Calculated properties

DFT (r2SCAN) gives Rh3GaC (space group Pm-3m, #221) a volume per atom of 12.9 Å3/atom.
HSE03+SOC gives Sc3HfCd4 (space group P4/mmm, #123) (keeping the Sc3HfZn4 lattice) an average DOS within approximately ±0.2 eV of the Fermi level of 0.653 states/eV per atom.
DFT (r2SCAN) gives FrK2NbO4 (space group I-42m, #121) (strained +3% in shear between [110] and [001]) a reciprocal of the direction-averaged inverse hole effective mass of 2.917 mₑ, a strain-induced change in total energy of 0.663 meV atom⁻¹ and a shear stress of 0.338 GPa.
hybrid DFT (HSE06) predicts that ScGaV2O8 (space group P-1, #2) has a computed minimum direct band gap of 3.579 eV.
DFT-PBEsol predicts that Ta2Se3 (space group P21/m, #11) (+1.5% axial strain along [100] at fixed cross-section) has an average DOS within approximately ±0.2 eV of the Fermi level of 0.377 states/eV per atom, a strain-induced change in total energy of 1.916 meV atom⁻¹ and a uniaxial stress (+ tensile, − compressive) of 2.053 GPa.
rev-vdW-DF2 gives ZrSeTe (space group C2/m, #12) (uniaxial [010] strain of -1.6%) a volume per atom of 27.5 Å3/atom.
PBEsol0 gives NaAg3HfTe4 (space group P-43m, #215) (uniaxial [001] strain of +0.8%) a computed minimum direct band gap of 3.564 eV.
r²SCAN+rVV10 predicts that C12H4Cl4Se2S4 (space group P-1, #2) has a heat of formation of 0.10 eV/atom.
DFT (r2SCAN) predicts that cadmium sulfide (space group P3m1, #156) has a calculated density of 4.724 g/cc, an avg. NN distance r_NN of 2.545 Å, a cell length a of 4.160 Å, a c-axis lattice parameter of 27.11 Å and a mean bond length between the Cd site and its 4 nearest neighbours of 2.545 Å. In experiments on CdS (P63mc), the density is 4.84 g/cm³ (300 K).
PET-OMat-S+D3(BJ) (machine-learned potential) gives Cu2MoO4 (space group C2/c) (remark: without LO-TO splitting) a highest optical phonon frequency at Γ of 864 1/cm.
rVV10 gives Fe2MnNi (space group Fm-3m, #225) a volume per atom of 11.6 Å3/atom.
SCAN gives ZnCd2Sn3O6 (space group P4mm, #99) (P = 4 GPa) a computed minimum direct band gap of 0.694 eV.
r²SCAN+rVV10 gives TiSnPtS6 (space group P3m1) a volume per atom of 20.5 Å3/atom.
AM05 gives RuRhNiIr (space group Cmm2, #35) a computed electronic band gap of 0.00 eV.
r²SCAN+D3(BJ) predicts that AuCu2S2 (space group I4/mmm) has an average DOS within approximately ±0.2 eV of the Fermi level of 0.193 states/eV per atom.
GLLB-SC gives a sheet of GeBiSbTe4 an electron effective mass m* of 0.12 mₑ.